Computed values

r2SCAN gives a Mg_Sn center (site 6 of 6) in Si7GeSn6 (No. 44) (sublattice concentration 1/12) an a of 4.129 angstrom, a b of 4.188 angstrom, a cell parameter along the c axis of 42.54 angstrom, a ⟨dNN⟩ (dopant site, 4-fold coordination) of 2.615 angstrom and a lattice volume change on a per-atom basis of 0.121 %.
r2SCAN gives a neutral As-on-Ga antisite (site 2 of 2) in In6Ga2As7Sb (Cm) (48-atom cell) an average nearest-neighbor outward relaxation at the defect site of 0.117 angstrom and a max. displacement of host atoms of 0.189 angstrom.